Computed values

| Crystal | System | Method | Remark | Result |
|---|---|---|---|---|
| gas-phase reaction WOCl2 → WOCl + Cl | - | CCSD(T)//PBE0-D3(BJ) | a ground state's spin is unsure | 298 K enthalpy of reaction 440.8 kJ mol⁻¹ |
| beta-Si<sub>3</sub>N<sub>4</sub> | Pt substituting for Si, charge -3, spin 1/2, about C1 symmetry | DD-PBE0 on HSE06 geometries | - | net unpaired spin on all nitrogen atoms combined 0.33 electrons; net unpaired spin on all platinum atoms combined 0.60 electrons; net unpaired spin on all silicon atoms combined 0.07 electrons |
| non-crystalline In–Ga–Zn oxide with [In]:[Ga]:[Zn] = 4:1:1 | O atom (neighbours Ga at 1.90 Å (which has 5 O), In at 2.01 Å (5 O), In at 2.07 Å (6 O)), defect-free, quenched sample 3 | HSE06 ΔSCF on r2SCAN geometries | not checked against measurements; a learned potential made the glass | O 1s BE shift vs. mean O BE of the defect-free film 0.21 eV |
| GaN | vacancy-assisted diffusion of substitutional S on N sites, path: the lowest for long-range travel within one plane, charge +2 | DFT-HSE06 | the pair may not be bound; not checked against measurements | diffusion energy barrier 4.36 eV |
| Mg-substituted wurtzite BeO (41.7% cation-site substitution) | stress-free, one quasi-random Be28Mg20O48 cell, single domain | DFT-PBEsol | not checked against measurements | d<sub>33,f</sub> with in-plane substrate clamping, along c 9.36 pm/V |
| reaction Ta((CH3)3CN)(N(CH3)2)3(g) + 3 Al(CH3)3(g) → Al3Ta(s) + CH3C(CH2)CH3(g) + 3 CH3NCH2(g) + 4 C2H4(g) + HCN(g) + 7 H2(g) | - | rev-vdW-DF2 | this method missed its lab check, putting depositions too far uphill | ZPE-uncorrected reaction energy (electronic energies only) 10.19 eV; free energy change of the reaction at 200 °C, 1 bar of each gas 1.73 eV; free energy change of the reaction at 300 °C, 1 bar of each gas 0.28 eV; free energy change of the reaction at 400 °C, 1 bar of each gas -1.17 eV |
| fragmentation of cyclo[C(CH<sub>2</sub>CH<sub>3</sub>)(SiCl)CHCHCHCH] into ethylcyclopentadienyl and SiCl (all species adsorbed) on the Ru/Si-terminated (110) plane of RuSi in its CsCl-type phase | - | optB88-vdW//rev-vdW-DF2 | the same calculation in rev-vdW-DF2 missed its lab check | forward activation barrier from the adsorbed reactant 0.61 eV |
| gas-phase dissociative ionization e⁻ + Ir(C5Me5)(CO) → Ir(CO) + C5Me5⁺ + 2 e⁻ | - | PBE0-D3(BJ)//ωB97X-D3(BJ) | not checked against measurements; a ground state's spin is unsure | thermodynamic threshold (T = 0 K) 10.00 eV |
| non-crystalline In–Ga–Zn oxide with [In]:[Ga]:[Zn] = 4:2:3 | In atom (bonded to 5 O; 3.84 Å from the defect) at an O vacancy holding one H (charge +1; as H on metal; the missing O was bonded to 3 In and 1 Zn; nearest metals In at 1.9 Å, Zn at 2.0 Å, In at 2.5 Å, In at 3.1 Å and Zn at 3.5 Å) | HSE06 on r2SCAN geometries | such values missed their lab check, which had only other elements; a learned potential made the glass | ¹¹⁵In nuclear quadrupole coupling constant (C_Q) 282 MHz |
| B-substituted wurtzite Al<sub>0.67</sub>Sc<sub>0.33</sub>N (12.5% cation-site substitution) | stress-free, one quasi-random Al26Sc16B6N48 cell, single domain | DFT (LDA) | not checked against measurements | elastic stiffness C<sub>11</sub> 290 GPa; elastic stiffness C<sub>12</sub> 158 GPa; elastic stiffness C<sub>13</sub> 130 GPa; elastic stiffness C<sub>33</sub> 161 GPa; elastic stiffness C<sub>44</sub> 98 GPa |
| the reaction CH2CO* → CH2* + CO* on Si-terminated MnP-type RhSi(011) (axes b < a < c) | - | r2SCAN+rVV10//rev-vdW-DF2 | not checked against measurements | energy change of the surface reaction, each species adsorbed on its own 0.35 eV |
| the aqueous conversion of [Al(C2H3O2)(OH)(H2O)4]⁺ (octahedral, singlet, ligand bound by 1 carboxyl O) to [Al(C2H3O2)(OH)(H2O)3]⁺ (octahedral, singlet, ligand bound by 2 carboxyl O) | balanced by liquid water; ligand, in any protonation state: acetate | PBE0-D3(BJ)/SMD//B3LYP-D4 with no outer waters | not checked against measurements | standard ΔG at 25 °C 4.9 kJ mol⁻¹ |